Sn3Si3C4Ge2 (space group P3m1), at 1 GPa by DFT-r2SCAN => volume 17 A^3/atom
WCrO6 (space group P4/nmm) by CHGNet 0.3.0 (machine-learned potential) => volume 15 A^3/atom
Ir2CuAl4 (space group No. 166) by BLYP (remark: doubtful: it includes the strain energy of another functional's geometry) => E_form -0.8 eV/atom
C4H11NO2Te (space group No. 31) by PET-OMAD-S+D3(BJ) (machine-learned potential) (remark: doubtful: it relaxed to a cell whose proportions differ from the given one's by over 8%; without LO-TO splitting) => highest optical phonon frequency at Γ 3028 1/cm